{"formula": "beta-Si₃N₄", "case": "Y_Si, charge 0, spin 1/2, about Cs symmetry, nucleus: N with 3 Si at 1.75 to 1.78 Å, 2.84 Å from the atom with the most spin, mean of 2 alike", "xc": "DD-PBE0 on HSE06 geometries", "isotropic part of the nitrogen-14 hyperfine tensor [MHz]": 7.33, "b(¹⁴N) in A∥ = a + 2b [MHz]": 5.30, "quadrupolar coupling constant CQ for nitrogen-14 [MHz]": -1.30, "atomic spin population (Voronoi partitioning) [electrons]": 0.093}
{"formula": "wurtzite GaN", "sg": "P6₃mc", "case": "Ni_Ga, charge -1, spin 1, about C1 symmetry, nucleus: N with 3 Ga at 1.90 to 1.92 Å and 1 Ni at 2.01 Å, 2.01 Å from the atom with the most spin, the higher in isotropic coupling's size of 2 such", "xc": "PBEsol on HSE06 geometries", "isotropic part of the nitrogen-14 hyperfine tensor [MHz]": 9.24, "b(¹⁴N) in A∥ = a + 2b [MHz]": 2.79, "quadrupolar coupling constant CQ for nitrogen-14 [MHz]": -0.45, "atomic spin population (Voronoi partitioning) [electrons]": 0.121}
{"formula": "sinoite (Si₂N₂O)", "case": "Al_Si, charge +1, spin 1, about C1 symmetry, nucleus: N with 2 Si at 1.76 to 1.77 Å and 1 Al at 1.90 Å, with the most spin, mean of 2 alike", "xc": "DD-PBE0 on HSE06 geometries", "isotropic part of the nitrogen-14 hyperfine tensor [MHz]": 13.1, "b(¹⁴N) in A∥ = a + 2b [MHz]": 18.9, "quadrupolar coupling constant CQ for nitrogen-14 [MHz]": 4.88, "atomic spin population (Voronoi partitioning) [electrons]": 0.809}